First-principles data

## (101) surface of α-cristobalite SiO$_2$ with 4.9 Q³ silanols per nm², reaction O-ZnMe* + NH3 → O-Zn(NH2)* + CH4 (co-reactant's ligand exchange; following O-H* + ZnMe2 → O-ZnMe* + CH4; the grafted Zn is bonded to one O of the surface), cell area 1.63 nm²
HSE06-D3(BJ)//r2SCAN+rVV10 with a ωB97M-V cluster correction results
remark: not checked against measurements
reactant adsorption energy (negative if bound): -0.93 eV
net energy change from isolated reactants to isolated products: -0.26 eV
ΔE (separated reactants → adsorbed products, before desorption): -0.35 eV
desorption energy E$_{des}$ of the gaseous product: 0.10 eV

## α-AlF$_3$(01$\bar{1}$2), six-coordinated site, ligand transfer F* + SOCl2 → Cl* + SOFCl, which hands Cl to a top Al atom (originally bonded to 6 F), 1.92 nm² supercell
HSE06-D3(BJ)//r2SCAN+rVV10 results
remark: not checked against measurements
adsorption energy before reaction (negative if bound): -1.47 eV
energy of reaction between the separated reactants and the separated products: 0.23 eV
reaction energy before product desorption, relative to the separated reactants: -0.65 eV
desorption energy (E$_{des}$) of the gas-phase product: 0.88 eV

## β-Si$_3$N$_4$(0001) surface with 6.0 NH$_2$/nm² and 6.0 NH/nm², reaction N-Ta(NH2)2(NMe2)2* + NH3 → N-Ta(NH2)3(NMe2)* + HNMe2 (co-reactant's ligand exchange; following N-H* + Ta(NMe2)5 → N-Ta(NMe2)4* + HNMe2 and then N-Ta(NMe2)4* + NH3 → N-Ta(NH2)(NMe2)3* + HNMe2 and then N-Ta(NH2)(NMe2)3* + NH3 → N-Ta(NH2)2(NMe2)2* + HNMe2; the grafted Ta is bonded to one NH of the surface), cell area 1.50 nm²
RPBE//r2SCAN+rVV10 results
remark: not checked against measurements
reactant adsorption energy (negative if bound): -0.06 eV
net energy change from isolated reactants to isolated products: -0.31 eV
ΔE (separated reactants → adsorbed products, before desorption): 0.94 eV

## H-covered Ge(110) with one adatom bound to each topmost Ge, etch step (*Ge)(*GeH)Ge(OH)2 + H2O(g) → (*Ge)Ge(OH)3 + *GeH2 (H2O breaking the Ge-Ge chain bond; once the site has reacted with 1 H2O), cell area 1.36 nm²
r2SCAN+rVV10 results
remark: not checked against measurements
reactant adsorption energy (negative if bound): -0.49 eV
relative energy of the product (separated reactants = 0): 0.44 eV